Computed values

one Ru atom on free-standing graphene with a six-atom hole (one ring) whose 6 rim atoms each carry one H (at the transition state for passing through) was studied in r²SCAN+rVV10 (remark: a lower path may be missing; an electronic state is unsure), where its sheet deformation energy equals 2.02 eV.